Computed values

We ran PBEsol (partly with r2SCAN force constants) + T-matrix and Boltzmann transport on Pd on C's site in 3C-SiC [F-43m] (charge +2, no free-carrier scattering, 1e20 defects/cm³) (remark: the same calculation in r2SCAN missed its lab check on dopants that give free carriers; the defect's scattering is probably a little low; may not be converged in the phonon mesh; from a small supercell, whose images affect the defect strongly) and found that its lattice thermal conductivity reduction at 300 K is 61 % and its added lattice thermal resistivity Δ(1/κL) at 300 K is 3.3 m K/kW. We ran PBEsol (partly with r2SCAN force constants) + T-matrix and Boltzmann transport on substitutional In in diamond (carbon) (defect conc. 1E20/cm3, q = +1, 2 unpaired e⁻, excl. free-carrier scattering) (remark: the same calculation in r2SCAN missed its lab check on dopants that give free carriers; leaves out scattering by the defect's spin or reorientation; rough, as its spin state depends on the k-points) and found that its lattice thermal conductivity reduction at 300 K is 84 % and its added lattice thermal resistivity Δ(1/κL) at 300 K is 2.4 m K/kW.